DFT results

With r2SCAN+rVV10 shifted to the HSE06 gap, we obtain for C9H9BrN2O4 (space group P-1) a refractive index n at 38° from [010] (λ = 589 nm) of 1.52, an index of refraction at 35° to the a-axis for a wavelength of 589 nm of 1.78 and a n(589 nm) at 48° from c of 2.09.
With r2SCAN+rVV10 shifted to the HSE06 gap, we obtain for SbOF (space group Pnma, #62) a RI at 589 nm (along a) of 2.08, a refractive index n along [010] at λ = 589 nm of 2.23 and a refractive index for 589 nm light polarised parallel to the c-axis of 2.09.
Calculations on CsNaB<sub>2</sub>Br<sub>8</sub> (space group P-3, #147) with r2SCAN+rVV10 shifted to the HSE06 gap yield an ordinary index n<sub>o</sub> at 589 nm (E ⊥ c) of 1.84 and a refractive index for 589 nm light polarised parallel to the c-axis of 1.83.
With r2SCAN shifted to the HSE06 gap, we obtain for Y2Te4SO14 (space group P-1) a refractive index n at 18° from [010] (λ = 589 nm) of 1.94, a n(589 nm) at 41° from c of 2.01 and an index of refraction at 19° to the a-axis for a wavelength of 589 nm of 2.06.
Calculations on Nb<sub>4</sub>Pt<sub>5</sub>Ge<sub>5</sub> (space group I-4, #82) with r2SCAN shifted to the HSE06 gap yield an ordinary index n<sub>o</sub> at 589 nm (E ⊥ c) of 5.95 and a refractive index for 589 nm light polarised parallel to the c-axis of 5.83.
With r2SCAN shifted to the HSE06 gap, we obtain for Sr4Hf3ZrO12 (space group P-1) a n(589 nm) at 35° from c of 1.99, a refractive index n at 35° from [010] (λ = 589 nm) of 1.99 and a RI at 589 nm (along a) of 2.00.
With r2SCAN shifted to the HSE06 gap, we obtain for CsBO<sub>2</sub> (space group R-3c, #167) an ordinary index n<sub>o</sub> at 589 nm (E ⊥ c) of 1.62 and a refractive index for 589 nm light polarised parallel to the c-axis of 1.56.
With r2SCAN+rVV10 shifted to the HSE06 gap, we obtain for Rb<sub>2</sub>Sc<sub>2</sub>ZrTe<sub>6</sub> (space group C2/m, #12) a n(589 nm, E ⊥ ab) of 2.97, a refractive index n along [010] at λ = 589 nm of 3.60 and a RI at 589 nm (along a) of 3.65.